First-principles data

Ag1 O6 Ta1 Te1 (No. 163), calculated at 600 K by r²SCAN → median vg (heat carriers, lowest-κ direction) 1.2 km/s, median relaxation time of heat-carrying phonons along the lowest-κ direction 2.8 ps
thallium gold sulfide Tl2Au4S3 (No. 59), calculated at 300 K by r²SCAN → median group speed of heat-carrying modes in the direction of best heat conduction 0.91 km/s, median relaxation time of heat-carrying phonons along the highest-κ direction 2.7 ps